| formula | case | method | remark | interatomic distance between bonded Ti and O atoms [Å] | d_min(Ti–N) [Å] | largest bond length d(Ti–N) [Å] | distance from Ti to the nearest surface O atom [Å] | longest Ti–O bond length to the surface [Å] | Δz above the uppermost heavy atom of the adsorbate-free surface [Å] |
|---|---|---|---|---|---|---|---|---|---|
| amorphous Ta2O5 with 4.7 OH per nm² | Ti atom (in C4H13N2OTi; bonded to O and 2 N, and to 2 O of the surface) of the adsorbed product of the step O-Ti(NMe2)3* + H2O → O-Ti(NMe2)2(OH)* + HNMe2 (earlier: Ti(NMe2)4 binds at O-H and loses NMe2 as HNMe2), coverage 0.79 per nm² | r2SCAN+rVV10 | one small patch, and a learned potential made the glass; the surface is metastable, as it has a lower form; the product may have lower forms | 1.75 | 1.86 | 2.15 | 2.04 | 2.08 | -0.9 |